orthorhombic ordered InTe0.5Se0.5 [Ima2, No. 46]; rSCAN (remark: doubtful: it includes the strain energy of another functional's geometry); E_mix (ref. InTe and InSe, both I4/mcm) 10.17 meV atom⁻¹